Calculated properties

| crystal | symmetry | system | functional | minimum optical phonon frequency ω_min at the Γ point (imaginary modes negative) [1/cm] | ⟨ε∞⟩ | directionally averaged long-wavelength refractive index |
|---|---|---|---|---|---|---|
| ordered Mg0.75Hg0.25S | P-43m, no. 215 | under biaxial strain of +2% in the (110) plane | GGA-PBEsol | 55.22 | 5.158 | 2.271 |